a 3-atom Mn cluster on TiN(111), with a full layer of F in the places of the next N, lowest form found, unreacted with the surface by DFT (PBEsol) (remark: the same calculation in r2SCAN+rVV10 missed its lab check; rests on an intact structure that is metastable against reacting with the surface; an idealized termination) → binding energy per atom against isolated adatoms (positive if bound) 1.11 eV, energy to detach one atom as an isolated adatom 2.09 eV, binding energy per atom against free atoms (positive if bound) 1.23 eV